Computed values

bis(bis(trimethylsilyl)amido)germanium adsorbed on bare Cu(111), coverage 0.67 per nm², intact; rev-vdW-DF2 (remark: the same calculation in r2SCAN+rVV10 missed its lab check); adsorption energy (negative if bound) -1.52 eV
Ru(acac)3 adsorbed on β-Si3N4(0001) with 6.0 NH2 and 6.0 NH per nm², coverage 0.67 per nm², intact; ωB97M-V//r2SCAN+rVV10 (remark: not checked against measurements); adsorption energy (negative if bound) -1.09 eV
C$_{2}$H$_{6}$ adsorbate on non-crystalline SiO$_{2}$ with an areal density of 4.1 OH groups per nm², coverage 0.69 per nm², intact; HSE06-D3//r2SCAN+rVV10 (remark: the same calculation in r2SCAN+rVV10 missed its lab check; one small patch, and a learned potential made the glass; the surface is metastable, as it has a lower form); adsorption energy (negative if bound) -0.40 eV
TiCl$_{4}$ adsorbed on the clean In$_{0.5}$Ga$_{0.5}$As(110) surface, coverage 0.69 per nm², intact; rev-vdW-DF2//r2SCAN+rVV10 (remark: the same calculation in r2SCAN+rVV10 missed its lab check; the alloy is an ordered stand-in); adsorption energy (negative if bound) -0.81 eV
TiCl4 adsorbed on bare MgO(100), coverage 0.71 per nm², intact; rev-vdW-DF2//r2SCAN+rVV10 (remark: not checked against measurements; a bond of the surface opens); adsorption energy (negative if bound) -1.89 eV
atomic Br adsorbed on Si-terminated hexagonal MoSi2(10-11); optB88-vdW//rev-vdW-DF2 (remark: the same calculation in rev-vdW-DF2 missed its lab check; the surface itself rearranges); adsorption energy E$_{ads}$ (negative = bound) -3.12 eV; reaction energy of formation from gaseous HBr and gaseous H$_{2}$ -1.49 eV
PH3 adsorbed on Al/Ir-terminated IrAl(110); r2SCAN+rVV10//rev-vdW-DF2 (remark: the same calculation in rev-vdW-DF2 missed its lab check); adsorption energy E$_{ads}$ (negative = bound) -2.08 eV
RuCp2 adsorbed on Ru(0001) precovered with 7.5 NH per nm², 1.59 nm² cell; r2SCAN+rVV10//rev-vdW-DF2 (remark: the same calculation in rev-vdW-DF2 missed its lab check on clean surfaces); adsorption energy E$_{ads}$ (negative = bound) -1.03 eV
CO$_{2}$ on the monoclinic HfO$_{2}$(-111) facet, hydroxylated with 2.3 terminal and 2.3 bridging OH per nm² and carrying 2.3 H$_{2}$O per nm², coverage 0.76 per nm², intact; RPBE-D3//r2SCAN+rVV10 (remark: not checked against measurements); adsorption energy (negative if bound) -0.08 eV
SiMe2(NMe2)2 adsorbed on W(110), with half a layer of O in threefold hollows (2×1), coverage 0.88 per nm², intact; r2SCAN+rVV10 (remark: not checked against measurements); adsorption energy (negative if bound) -1.02 eV
ZnEt2 adsorbed on fluorinated α-Al2O3(0001), with 15.3 bridging F per nm², coverage 0.73 per nm², intact; RPBE-D3//r2SCAN+rVV10 (remark: not checked against measurements); adsorption energy (negative if bound) -0.44 eV
Pt(111) with adsorbed N$_{2}$H$_{4}$; r2SCAN+rVV10//rev-vdW-DF2 (remark: the same calculation in rev-vdW-DF2 missed its lab check); adsorption energy E$_{ads}$ (negative = bound) -1.74 eV; reaction energy of formation from gaseous NH$_{3}$ and gaseous H$_{2}$ 0.30 eV
HfCl$_{4}$ adsorbed on the clean adatom–rest-atom reconstructed Ge(111)-(2×2) surface, coverage 0.60 per nm², intact; HSE06-D3//r2SCAN+rVV10 (remark: the same calculation in r2SCAN+rVV10 missed its lab check); adsorption energy (negative if bound) -1.27 eV
W(CO)$_{6}$ on chlorinated rutile TiO$_{2}$(110) (2.6 terminal Cl and 2.6 bridging Cl per nm²), coverage 0.87 per nm², intact; ωB97M-V//r2SCAN+rVV10 (remark: not checked against measurements; depends on the slab's thickness); adsorption energy (negative if bound) -0.98 eV
atomic I adsorbed on Si-terminated CoSi2(111) precovered with 7.2 I per nm², 1.12 nm² cell; r2SCAN+rVV10//rev-vdW-DF2 (remark: the same calculation in rev-vdW-DF2 missed its lab check on clean surfaces); adsorption energy E$_{ads}$ (negative = bound) -1.89 eV; ΔΔE_ads vs. clean surface (positive = weaker binding) 0.75 eV
Mo(110) with adsorbed SiCl(CH$_{3}$)$_{3}$; rev-vdW-DF2 (remark: this method missed its lab check); adsorption energy E$_{ads}$ (negative = bound) -0.68 eV; formation energy (gas-phase reference states: CH$_{4}$, SiH$_{4}$, HCl, H$_{2}$) -1.03 eV
RuO4 adsorbed on 4H-SiC(0001), with one H on each top Si atom, coverage 1.02 per nm², intact; rev-vdW-DF2//r2SCAN+rVV10 (remark: not checked against measurements; at best metastable, as a reacted form is lower in r2SCAN+rVV10); adsorption energy (negative if bound) -0.24 eV
NH$_{3}$/Ir(111) with 1.9 EtCp nm⁻² preadsorbed, 1.61 nm² cell; RPBE//rev-vdW-DF2 (remark: the same calculation in rev-vdW-DF2 missed its lab check on clean surfaces); adsorption energy E$_{ads}$ (negative = bound) -0.28 eV
HiPr-amd adsorbed on Si-terminated NiSi2(111), HiPr-amd: N,N'-diisopropylacetamidine; RPBE//rev-vdW-DF2 (remark: the same calculation in rev-vdW-DF2 missed its lab check); adsorption energy E$_{ads}$ (negative = bound) 0.07 eV; formation energy E$_{f}$ with respect to gaseous CH$_{4}$, NH$_{3}$ and H$_{2}$ 8.32 eV
N2O adsorbed on Si(100)-(2×1), with one H on each dimer atom, coverage 0.85 per nm², intact; HSE06-D3//r2SCAN+rVV10 (remark: not checked against measurements; at best metastable, as a reacted form is lower in r2SCAN+rVV10); adsorption energy (negative if bound) -0.18 eV
ZnCl2 adsorbed on hydroxylated bixbyite In2O3(111), with 3.4 bridging OH per nm², coverage 0.56 per nm², intact; HSE06-D3//r2SCAN+rVV10 (remark: not checked against measurements; a bond of the surface opens); adsorption energy (negative if bound) -2.60 eV
HCHO adsorbed on Si-terminated ZrSi2(021) (axes c < a < b); RPBE//rev-vdW-DF2 (remark: the same calculation in rev-vdW-DF2 missed its lab check); adsorption energy E$_{ads}$ (negative = bound) -1.25 eV; formation energy E$_{f}$ with respect to gaseous CH$_{4}$, H$_{2}$O and H$_{2}$ 1.12 eV
MgCp2 adsorbed on hydroxylated monoclinic ZrO2(-111), with 4.5 bridging OH per nm², coverage 0.75 per nm², intact; RPBE-D3//r2SCAN+rVV10 (remark: not checked against measurements; partly dissociated, with a bond stretched by over 18%; a bond of the surface opens); adsorption energy (negative if bound) -1.54 eV
NH$_{3}$/RuAl(100) (Al-terminated); optB88-vdW//rev-vdW-DF2 (remark: the same calculation in rev-vdW-DF2 missed its lab check); adsorption energy E$_{ads}$ (negative = bound) -0.92 eV